First-principles data

Calculations on an isolated system of one neutral scandium atom and one neutral antimony atom (in the lowest electronic state located) with scalar-relativistic r2SCAN yield a HOMO energy at 0.25 Å of -2.84 eV, a HOMO energy at 0.3 Å of -4.57 eV, a HOMO energy at 0.35 Å of -4.61 eV, a HOMO energy at 0.4 Å of -4.55 eV, a HOMO energy at 0.45 Å of -4.43 eV and a HOMO energy at 0.5 Å of -3.72 eV. With scalar-relativistic r2SCAN, we obtain for an isolated pair of neutral Rb and Ag atoms (lowest electronic state found) a HOMO energy at 0.7 Å of -2.18 eV, a HOMO energy at 0.8 Å of -2.83 eV, a HOMO energy at 0.9 Å of -3.13 eV, a HOMO energy at 1 Å of -3.30 eV, a HOMO energy at 1.1 Å of -3.35 eV and a HOMO energy at 1.2 Å of -3.33 eV. With scalar-relativistic r2SCAN, we obtain for an isolated system of one neutral chlorine atom and one neutral platinum atom (in the lowest electronic state located) a HOMO energy at 0.3 Å of -4.21 eV, a HOMO energy at 0.35 Å of -3.66 eV, a HOMO energy at 0.4 Å of -3.11 eV, a HOMO energy at 0.45 Å of -2.73 eV, a HOMO energy at 0.5 Å of -2.51 eV and a HOMO energy at 0.6 Å of -2.40 eV. With scalar-relativistic r2SCAN, we obtain for an isolated system of one neutral selenium atom and one neutral palladium atom (in the lowest electronic state located) a HOMO energy at 1.4 Å of -5.49 eV, a HOMO energy at 1.5 Å of -5.57 eV, a HOMO energy at 1.6 Å of -5.60 eV, a HOMO energy at 1.8 Å of -5.58 eV and a HOMO energy at 2 Å of -5.53 eV. With scalar-relativistic r2SCAN, we obtain for an isolated pair of neutral Xe and Lu atoms (lowest electronic state found) a HOMO energy at 0.4 Å of -4.73 eV, a HOMO energy at 0.45 Å of -2.95 eV, a HOMO energy at 0.5 Å of -2.83 eV, a HOMO energy at 0.6 Å of -4.18 eV, a HOMO energy at 0.7 Å of -3.80 eV and a HOMO energy at 0.8 Å of -3.60 eV. Calculations on an isolated system of one neutral nickel atom and one neutral cesium atom (in the lowest electronic state located) with scalar-relativistic r2SCAN yield a HOMO energy at 0.3 Å of -3.75 eV, a HOMO energy at 0.35 Å of -4.42 eV, a HOMO energy at 0.4 Å of -2.97 eV, a HOMO energy at 0.45 Å of -1.54 eV, a HOMO energy at 0.5 Å of -3.07 eV and a HOMO energy at 0.6 Å of -2.98 eV. Calculations on an isolated system of one neutral sulfur atom and one neutral copper atom (in the lowest electronic state located) with scalar-relativistic r2SCAN yield a HOMO energy at 0.5 Å of -2.40 eV, a HOMO energy at 0.6 Å of -6.86 eV, a HOMO energy at 0.7 Å of -6.75 eV, a HOMO energy at 0.8 Å of -6.77 eV, a HOMO energy at 0.9 Å of -6.86 eV and a HOMO energy at 1 Å of -6.41 eV. Calculations on an isolated system of one neutral lithium atom and one neutral zirconium atom (in the lowest electronic state located) with scalar-relativistic r2SCAN yield a HOMO energy at 1.4 Å of -3.91 eV, a HOMO energy at 1.5 Å of -3.83 eV, a HOMO energy at 1.6 Å of -3.68 eV, a HOMO energy at 1.8 Å of -2.86 eV, a HOMO energy at 2 Å of -2.82 eV and a HOMO energy at 2.2 Å of -3.38 eV. With scalar-relativistic r2SCAN, we obtain for an isolated system of one neutral tellurium atom and one neutral cesium atom (in the lowest electronic state located) a HOMO energy at 0.8 Å of -3.67 eV, a HOMO energy at 0.9 Å of -3.63 eV, a HOMO energy at 1 Å of -2.88 eV, a HOMO energy at 1.1 Å of -2.20 eV, a HOMO energy at 1.2 Å of -2.23 eV and a HOMO energy at 1.3 Å of -2.08 eV. Calculations on an isolated system of one neutral iron atom and one neutral iodine atom (in the lowest electronic state located) with scalar-relativistic r2SCAN yield a HOMO energy at 0.7 Å of -5.93 eV, a HOMO energy at 0.8 Å of -5.22 eV, a HOMO energy at 0.9 Å of -5.34 eV, a HOMO energy at 1 Å of -5.89 eV, a HOMO energy at 1.1 Å of -4.83 eV and a HOMO energy at 1.2 Å of -4.90 eV. Calculations on an isolated system of one neutral manganese atom and one neutral molybdenum atom (in the lowest electronic state located) with scalar-relativistic r2SCAN yield a HOMO energy at 2 Å of -2.93 eV and a HOMO energy at 2.2 Å of -3.57 eV. Calculations on an isolated system of one neutral lithium atom and one neutral potassium atom (in the lowest electronic state located) with scalar-relativistic r2SCAN yield a HOMO energy at 0.25 Å of -3.07 eV, a HOMO energy at 0.3 Å of -3.00 eV, a HOMO energy at 0.35 Å of -2.96 eV, a HOMO energy at 0.4 Å of -2.96 eV, a HOMO energy at 0.45 Å of -2.98 eV and a HOMO energy at 0.5 Å of -3.05 eV.